Calculated properties

Crystal; Space group; System; Method; Theoretical band gap [eV]
Ir3Rh2; I4/mmm; (110) surface, 3.8 Å film; vdW-DF; 0.00